{"compound": "ZnGa3Al", "space_group": "P-1", "method": "r²SCAN", "energy width ΔE of the hyperbolic window [eV]": 0.00, "average interband contribution to Im(ε) in the 800–2500 nm range": 70}
{"compound": "YPtGa4", "space_group": "Cmcm", "method": "r²SCAN", "energy width ΔE of the hyperbolic window [eV]": 0.00, "average interband contribution to Im(ε) in the 800–2500 nm range": 41}
{"compound": "CaCu5Ga2", "space_group": "Immm", "method": "r²SCAN", "energy width ΔE of the hyperbolic window [eV]": 0.00, "average interband contribution to Im(ε) in the 800–2500 nm range": 44}
{"compound": "GaPt4Y2Zn3", "space_group": "P-4m2", "method": "r²SCAN", "energy width ΔE of the hyperbolic window [eV]": 0.00, "average interband contribution to Im(ε) in the 800–2500 nm range": 40}
{"compound": "BaGa2Zn", "space_group": "R-3m", "method": "r²SCAN", "energy width ΔE of the hyperbolic window [eV]": 0.15, "average interband contribution to Im(ε) in the 800–2500 nm range": 25}
{"compound": "AgZnAl", "space_group": "P3m1", "method": "r²SCAN", "energy width ΔE of the hyperbolic window [eV]": 0.00, "average interband contribution to Im(ε) in the 800–2500 nm range": 88}
{"compound": "YMg2Au2", "space_group": "P21/m", "method": "r²SCAN", "energy width ΔE of the hyperbolic window [eV]": 0.00, "average interband contribution to Im(ε) in the 800–2500 nm range": 43}
{"compound": "ZrZn7", "space_group": "P4/mmm", "method": "r²SCAN", "energy width ΔE of the hyperbolic window [eV]": 0.00, "average interband contribution to Im(ε) in the 800–2500 nm range": 25}
{"compound": "CP3Zr5", "space_group": "P63/mcm", "method": "r²SCAN", "energy width ΔE of the hyperbolic window [eV]": 0.00, "average interband contribution to Im(ε) in the 800–2500 nm range": 38}
{"compound": "Ni4Sb3Sr2Zn", "space_group": "P-4m2", "method": "r²SCAN", "energy width ΔE of the hyperbolic window [eV]": 0.00, "average interband contribution to Im(ε) in the 800–2500 nm range": 23}
{"compound": "Pd3SrTl2", "space_group": "P6/mmm", "method": "r²SCAN", "energy width ΔE of the hyperbolic window [eV]": 0.00, "average interband contribution to Im(ε) in the 800–2500 nm range": 26}
{"compound": "Au3CuLa3", "space_group": "Imm2", "method": "r²SCAN", "energy width ΔE of the hyperbolic window [eV]": 0.00, "average interband contribution to Im(ε) in the 800–2500 nm range": 45}